Calculated properties

Crystal & System & Method & Remark & Result \\
\hline
S⁻ + MoCl⁺ ion-pair channel of gas-phase MoSCl under electron impact & - & CCSD(T)//ωB97X-D3(BJ) & not checked against measurements; some of this molecule's thresholds have a large triples correction & E$_{th}$ (thermochemical, 0 K) 10.62 eV \\
single Ru-for-Mo substitution 1.5 Å under the terminating Si plane of Mo$_{3}$Si(110) & - & RPBE on rescaled rev-vdW-DF2 geometries & the same calculation in rev-vdW-DF2 missed its lab check on pure metals & ΔE$_{sub}$ (Ru from Ru(s), Mo to Mo(s)) 0.29 eV; energy of segregation from the corresponding site 4.1 Å deep to this site (negative if favorable) -0.14 eV \\
initially bare Cu(100), after adsorbing 7.9 O per nm² & reaction 1/2 O2(g) → O(surface), 1.01 nm² cell & r²SCAN+rVV10 & this method missed its lab check & mean energy of reaction for building up this coverage from zero -2.07 eV; average ΔE of reaction over the coverage range from 3.9 per nm² to the present coverage -1.81 eV \\
Cl_O in amorphous In-Ga-Zn-O (In:Ga:Zn = 1:4:1) & at an O site originally bonded to Ga at 1.83 Å, Ga at 1.92 Å, Ga at 2.15 Å & HSE & a learned potential made the glass; not checked against measurements; one site in one model & ΔE$_{rxn}$ of O vacancy filling (½Cl$_{2}$ reference, charge 0 → +1, E$_{F}$ = E$_{C}$, negative when favored) -1.56 eV; ΔE$_{rxn}$ of O vacancy filling (½Cl$_{2}$ reference, charge +2 → +1, E$_{F}$ = E$_{C}$, negative when favored) -1.87 eV \\
methylated amorphous SiO$_{2}$ with 2.8 Si-CH$_{3}$/nm² and 1.4 OH/nm² (model of SiOCH) & Mo(CO)6 adsorbed, 1.45 nm² cell & r²SCAN+rVV10 & not checked against measurements; one patch of a glass that a learned potential made; the slab may have a lower form & adsorption energy of the intact molecule, negative when bound -0.60 eV \\
hydroxylated ZrO$_{2}$($\bar{1}$11) in the monoclinic phase, with 4.5 bridging OH/nm² & reaction [C5H7O2]* + MoO2Cl2 → Cl* + [C5H7O2]MoO2Cl* at a full inhibitor layer of acetylacetone (enol) (bound by Hacac + OH* → C5H7O2* + H2O; 3.0 per nm²), less one molecule per cell,, 1.33 nm² cell, gas at 10 Pa & transition-state theory on rev-vdW-DF2//r²SCAN+rVV10 & not checked against measurements; the product can fall back, so it assumes a further step that takes 1 s; the reference layer relaxed to a lower form; with estimated vibrations & log10(r$_{net}$ / s⁻¹) per site at 250 °C, competing reactions neglected -11.9; log10(r$_{net}$ / s⁻¹) per site at 400 °C, competing reactions neglected -12.6; log10(r$_{net}$ / s⁻¹) per site at 550 °C, competing reactions neglected -13.0 \\
gas-phase reaction Hf(nBu)(NMe2)3 → HfH(NMe2)3 + C4H8 & C4H8: 1-butene & CCSD(T)//PBE0-D3(BJ) & not checked against measurements & reaction enthalpy at 298 K 109.3 kJ/mol \\
an O vacancy holding one H in amorphous In-Ga-Zn oxide (In:Ga:Zn = 4:2:3) & Fermi level at the conduction band minimum, against ½O2 and ½H2 & HISS & a learned potential made the glass; not checked against measurements & standard deviation of the formation energy over sites, charge state +1 0.33 eV \\